First-principles data

transition-state theory on rev-vdW-DF2//r2SCAN+rVV10 predicts that the reaction O-H* + Mo(NMe2)4 → O-Mo(NMe2)3* + HNMe2 (Mo(NMe2)4 = tetrakis(dimethylamido)molybdenum) at a full inhibitor layer of acetic acid (bound by AcOH + OH* → C2H3O2* + H2O; 3.4 per nm²), less one molecule per cell, on amorphous SiO$_{2}$ with 4.1 OH/nm² (lateral cell area 1.45 nm², under 10 Pa of gas) (remark: not checked against measurements; from a constrained structure, not a true saddle; one patch of a glass that a learned potential made; the slab has a lower form; with estimated vibrations) has an activation energy for reaction out of the adsorbed state from the Arrhenius equation at 250 °C of 0.13 eV, a log10 of the rate constant from the adsorbed state in s⁻¹ at 250 °C of 11.9, a log10(k_−1/s⁻¹) for the reverse step at 250 °C of 5.4 and a log10 of the reaction probability per surface collision at 250 °C of -5.2. transition-state theory on optB88-vdW//r2SCAN+rVV10 predicts that the reaction imidazole → N2C3H3* + H* (by N-H scission, opening one of the surface's Si-N bonds) on amorphous Si3N4 with 4.3 NH2 and 4.3 NH per nm² (1.16 nm² cell, gas at 10 Pa) (remark: r2SCAN+rVV10 missed its lab check on sticking probabilities; its edge-sharing tetrahedra may be unusually reactive; one patch of a glass that a learned potential made; the slab has a lower form) has an activation energy for reaction out of the adsorbed state from the Arrhenius equation at 250 °C of 0.95 eV, a log10 of the rate constant from the adsorbed state in s⁻¹ at 250 °C of 3.3, a log10(k_−1/s⁻¹) for the reverse step at 250 °C of 5.4 and a log10 of the one-way (forward) rate per site in s⁻¹ at 250 °C, with no reverse reaction of -0.9. transition-state theory on rev-vdW-DF2//r2SCAN+rVV10 gives the reaction Hf(NMe2)4 → C8H23HfN4* + H* (by C-H scission; Hf(NMe2)4 = tetrakis(dimethylamido)hafnium) on Mo (110), bare (lateral cell area 1.12 nm², under 10 Pa of gas) (remark: this method missed its lab check on sticking probabilities) an activation energy for reaction out of the adsorbed state from the Arrhenius equation at 250 °C of 0.30 eV, a log10 of the rate constant from the adsorbed state in s⁻¹ at 250 °C of 10.3, a log10(k_−1/s⁻¹) for the reverse step at 250 °C of 2.4 and a log10 of the reaction probability per surface collision at 250 °C of 0.0. transition-state theory on HSE06-D3(BJ)//r2SCAN+rVV10 predicts that the reaction O-H* + HfCp(NMe2)3 → O-Hf(C5H5)(NMe2)2* + HNMe2 (HfCp(NMe2)3 = (cyclopentadienyl)tris(dimethylamido)hafnium) at a full inhibitor layer of bis(dimethylamino)dimethylsilane (bound by SiMe2(NMe2)2 + H* → SiC4H12N* + C2H7N; 1.7 per nm²), less one molecule per cell, on amorphous HfO2 with 6.7 OH per nm² (1.19 nm² cell, gas at 10 Pa) (remark: not checked against measurements; from a constrained structure, not a true saddle; one patch of a glass that a learned potential made; with estimated vibrations) has an activation energy for reaction out of the adsorbed state from the Arrhenius equation at 250 °C of 0.56 eV, a log10 of the rate constant from the adsorbed state in s⁻¹ at 250 °C of 2.7, a log10(k_−1/s⁻¹) for the reverse step at 250 °C of 9.7 and a log10 of the reaction probability per surface collision at 250 °C of -1.2. transition-state theory on optB88-vdW//r2SCAN+rVV10 gives the reaction O-H* + MoCl5 → O-MoCl4* + HCl at a full inhibitor layer of acetic acid (bound by AcOH + OH* → C2H3O2* + H2O; 4.5 per nm²), less one molecule per cell, on hydroxylated monoclinic ZrO$_{2}$ ($\bar{1}$11) surface with a bridging OH density of 4.5 nm⁻² (lateral cell area 1.33 nm², under 10 Pa of gas) (remark: not checked against measurements; an unconfirmed saddle; with estimated vibrations) an activation energy for reaction out of the adsorbed state from the Arrhenius equation at 400 °C of 0.73 eV, a log10 of the rate constant from the adsorbed state in s⁻¹ at 400 °C of 8.1, a log10(k_−1/s⁻¹) for the reverse step at 400 °C of 5.5 and a log10 of the reaction probability per surface collision at 400 °C of -2.2. transition-state theory on r2SCAN+rVV10 predicts that the reaction O-H* + Ru(EtCp)2 → O-Ru(EtCp)* + EtCpH (Ru(EtCp)2 = bis(ethylcyclopentadienyl)ruthenium) at a full inhibitor layer of acetic acid (bound by AcOH + OH* → C2H3O2* + H2O; 5.4 per nm²), less one molecule per cell, on amorphous Al$_{2}$O$_{3}$ with 7.2 OH/nm² (lateral cell area 1.11 nm², under 10 Pa of gas) (remark: not checked against measurements; from a constrained structure, not a true saddle; one patch of a glass that a learned potential made; the reference layer relaxed to a lower form; the slab has a lower form; with estimated vibrations) has an activation energy for reaction out of the adsorbed state from the Arrhenius equation at 250 °C of 2.53 eV, a log10 of the pre-exponential factor for the reaction from the adsorbed state in s⁻¹ at 250 °C of 11.9, a log10 of the rate constant from the adsorbed state in s⁻¹ at 250 °C of -12.5, a log10(k_−1/s⁻¹) for the reverse step at 250 °C of 7.9 and a log10 of the reaction probability per surface collision at 250 °C of -23.6. transition-state theory on rev-vdW-DF2//r2SCAN+rVV10 gives the reaction Ru(C6H6)(chd) → Ru(chd)* + C6H6* (Ru(C6H6)(chd) = (benzene)(1,3-cyclohexadiene)ruthenium) at a full inhibitor layer of acetylacetone (enol) (bound by Hacac → C5H7O2* + ½ H2; 3.4 per nm²), less one molecule per cell, on clean TiN(100) (lateral cell area 1.78 nm², under 10 Pa of gas) (remark: not checked against measurements; from a constrained structure, not a true saddle; its electronic state is in doubt; with estimated vibrations) an activation energy for reaction out of the adsorbed state from the Arrhenius equation at 250 °C of 1.67 eV, a log10 of the rate constant from the adsorbed state in s⁻¹ at 250 °C of -3.0 and a log10 of the one-way (forward) rate per site in s⁻¹ at 250 °C, with no reverse reaction of -12.9. transition-state theory on r2SCAN+rVV10 predicts that the reaction AlMe2(OiPr) → AlMe(OiPr)* + Me* (AlMe2(OiPr) = isopropoxodimethylaluminium) at a full inhibitor layer of aniline (bound by aniline → C6H6N* + ½ H2; 1.9 per nm²) on bare Ru(0001) (1.57 nm² cell, gas at 10 Pa) (remark: not checked against measurements; with estimated vibrations) has an activation energy for reaction out of the adsorbed state from the Arrhenius equation at 250 °C of 0.63 eV, a log10 of the pre-exponential factor for the reaction from the adsorbed state in s⁻¹ at 250 °C of 13.1, a log10 of the rate constant from the adsorbed state in s⁻¹ at 250 °C of 7.0, a log10(k_−1/s⁻¹) for the reverse step at 250 °C of 11.2 and a log10 of the one-way (forward) rate per site in s⁻¹ at 250 °C, with no reverse reaction of 4.3.